Computed values

Crystal & Space group & Case & Method & Remark & Result \\
\hline
HfAl3 & I4/mmm & unsupported (101) film with a thickness of 2.96 nm, made, D0₂₂ phase, N = 33 layers, Al-terminated both sides, cut at 0.90 Å above the next Al layer, 300 K, j ∥ [010] & r2SCAN & not checked against measurements; partly reconstructed from the ideal cut & Sharvin conductance per unit width with EF shifted by -0.2 eV 18.5 G₀/nm; Sharvin conductance per unit width with EF shifted by -0.1 eV 17.4 G₀/nm; Sharvin conductance per unit width with EF shifted by +0.1 eV 14.9 G₀/nm; Sharvin conductance per unit width with EF shifted by +0.2 eV 14.1 G₀/nm \\
PtAl & P213 & free-standing 0.73 nm thick (100) film, 6 atomic layers, both faces Al/Pt-terminated and cut 0.92 Å above the next Al/Pt layer, with 4.2 H atoms/nm² adsorbed in an ordered layer on the top face, 300 K, current along the more conductive in-plane <100> axis & r2SCAN & not checked against measurements & Sharvin conductance per unit width with EF shifted by -0.2 eV 5.08 G₀/nm; Sharvin conductance per unit width with EF shifted by -0.1 eV 4.12 G₀/nm; Sharvin conductance per unit width with EF shifted by +0.1 eV 3.59 G₀/nm; Sharvin conductance per unit width with EF shifted by +0.2 eV 3.45 G₀/nm \\
Ta2Si & I4/mcm & free-standing 1.16 nm thick (110) film, 11 atomic layers, both faces Ta-terminated and cut 0.75 Å above the next Si layer, 300 K, current along [1-1-1] & RPBE on rescaled r²SCAN geometries & not checked against measurements & G_ball/W 8.67 G₀/nm; ballistic conductance per unit area 0.572 ×10¹⁵ S/m²; bulk-normalized ballistic conductance per area 1.29; σ/σ_bulk (same constant τ) 1.10 \\
AlOs & Pm-3m & unsupported (110) film with a thickness of 0.42 nm, made, 2-monolayer film, J ∥ [001], 300 K & r2SCAN & not checked against measurements & G_ball/W 8.22 G₀/nm; ballistic conductance per unit area 1.50 ×10¹⁵ S/m²; bulk-normalized ballistic conductance per area 1.20; σ/σ_bulk (same constant τ) 0.942 \\
Re & P63/mmc & unsupported (10-10) film with a thickness of 3.11 nm, made, 26 atomic planes, top and bottom Re-terminated and truncated 0.80 Å above the next plane, [1-210] transport at 300 K & PBEsol on rescaled r²SCAN geometries & not checked against measurements & Sharvin conductance per unit width with EF shifted by -0.2 eV 43.9 G₀/nm; Sharvin conductance per unit width with EF shifted by -0.1 eV 40.4 G₀/nm; Sharvin conductance per unit width with EF shifted by +0.1 eV 41.1 G₀/nm; Sharvin conductance per unit width with EF shifted by +0.2 eV 41.0 G₀/nm \\
TaN & Fm-3m & unsupported (111) film with a thickness of 1.91 nm, made, 15 atomic planes, both outermost planes Ta, [10-1] transport at 300 K & PBEsol + non-self-consistent spin-orbit coupling on rescaled r²SCAN geometries & not checked against measurements & G_ball/W 22.1 G₀/nm; ballistic conductance per unit area 0.902 ×10¹⁵ S/m²; bulk-normalized ballistic conductance per area 0.573; σ/σ_bulk (same constant τ) 0.371 \\
HfN & Fm-3m & unsupported (111) film with a thickness of 2.99 nm, made, 23 atomic planes, both outermost planes Hf, [10-1] transport at 300 K & PBEsol on rescaled r²SCAN geometries & not checked against measurements; a slightly lower magnetic state may exist & G_ball/W 28.8 G₀/nm; ballistic conductance per unit area 0.750 ×10¹⁵ S/m²; bulk-normalized ballistic conductance per area 0.641; σ/σ_bulk (same constant τ) 0.352 \\
TiSi2 & Fddd & unsupported (111) film with a thickness of 1.24 nm, made, shortest axis a, longest axis c, slab of 20 atomic planes terminated by Si on both sides, cut 0.28 Å above the next Si plane, top face carrying an ordered N layer at 4.4 atoms nm⁻², at 300 K with current in the [10-1] direction & PBEsol on rescaled r²SCAN geometries & not checked against measurements & G_ball/W 5.52 G₀/nm; ballistic conductance per unit area 0.346 ×10¹⁵ S/m²; bulk-normalized ballistic conductance per area 0.591; σ/σ_bulk (same constant τ) 0.279 \\
Al3Cu2 & P-3m1 & unsupported (11-20) film with a thickness of 1.23 nm, made, 6-monolayer film, J ∥ [1-100], 300 K & PBEsol on rescaled r²SCAN geometries & not checked against measurements & Sharvin conductance per unit width with EF shifted by -0.2 eV 9.43 G₀/nm; Sharvin conductance per unit width with EF shifted by -0.1 eV 8.05 G₀/nm; Sharvin conductance per unit width with EF shifted by +0.1 eV 8.46 G₀/nm; Sharvin conductance per unit width with EF shifted by +0.2 eV 9.53 G₀/nm \\
Al2Pt & Fm-3m & unsupported (100) film with a thickness of 1.67 nm, made, 11 atomic planes, both outermost planes Al, [011] transport at 300 K & PBEsol on rescaled r²SCAN geometries & not checked against measurements & G_ball/W 16.3 G₀/nm; ballistic conductance per unit area 0.755 ×10¹⁵ S/m²; bulk-normalized ballistic conductance per area 0.848; σ/σ_bulk (same constant τ) 0.780 \\
NiSi & Pnma & unsupported (001) film with a thickness of 1.11 nm, made, atomic layers: 16, termination: Si on Ni (both surfaces), as-cut outer layer spacing: 0.59 Å, adsorbate: O (ordered, top surface), coverage: 5.9 atoms/nm², temperature: 300 K, current direction: [100] & r2SCAN & not checked against measurements & G_ball/W 7.06 G₀/nm; ballistic conductance per unit area 0.491 ×10¹⁵ S/m²; bulk-normalized ballistic conductance per area 0.759; σ/σ_bulk (same constant τ) 0.497; G_bal/G_bal,clean along the same crystal direction 1.08 \\
Ni & Fm-3m & unsupported (110) film with a thickness of 0.49 nm, made, 4-monolayer film, J ∥ [1-10], 300 K & RPBE on rescaled PBEsol geometries & not checked against measurements & G_ball/W 8.91 G₀/nm; ballistic conductance per unit area 1.37 ×10¹⁵ S/m²; bulk-normalized ballistic conductance per area 0.788; σ/σ_bulk (same constant τ) 0.858; percentage of ballistic conductance carried by majority-spin electrons 38 % \\
Ag & Fm-3m & free-standing 0.71 nm thick (111) film, 3 atomic layers, with 6.9 F atoms/nm² adsorbed in an ordered layer on the top face, 300 K, current along [10-1] & r2SCAN & not checked against measurements & G_ball/W 5.38 G₀/nm; ballistic conductance per unit area 0.586 ×10¹⁵ S/m²; bulk-normalized ballistic conductance per area 0.646; σ/σ_bulk (same constant τ) 0.490; G_bal/G_bal,clean along the same crystal direction 0.612 \\
OsSi & Pm-3m & unsupported (110) film with a thickness of 2.91 nm, made, 14-monolayer film, J ∥ [001], 300 K & RPBE on rescaled r²SCAN geometries & not checked against measurements & G_ball/W 20.6 G₀/nm; ballistic conductance per unit area 0.542 ×10¹⁵ S/m²; bulk-normalized ballistic conductance per area 1.19; σ/σ_bulk (same constant τ) 0.844 \\
TaP & I41md & unsupported (001) film with a thickness of 1.14 nm, made, thickness: 8 atomic layers, termination: asymmetric (Ta on top), top-side adsorbate: ordered Cl at 9 atoms/nm², temperature: 300 K, transport axis: in-plane <100> with the lower conductance & PBEsol + non-self-consistent spin-orbit coupling on rescaled r²SCAN geometries & not checked against measurements & Sharvin conductance per unit width with EF shifted by -0.2 eV 5.03 G₀/nm; Sharvin conductance per unit width with EF shifted by -0.1 eV 4.56 G₀/nm; Sharvin conductance per unit width with EF shifted by +0.1 eV 2.80 G₀/nm; Sharvin conductance per unit width with EF shifted by +0.2 eV 2.16 G₀/nm \\
Ni2Al3 & P-3m1 & free-standing 2.84 nm thick (10-10) film, 25 atomic layers, both faces Al-terminated, 300 K, current along [1-210] & RPBE on rescaled r²SCAN geometries & not checked against measurements & G_ball/W 19.4 G₀/nm; ballistic conductance per unit area 0.521 ×10¹⁵ S/m²; bulk-normalized ballistic conductance per area 0.904; σ/σ_bulk (same constant τ) 0.776 \\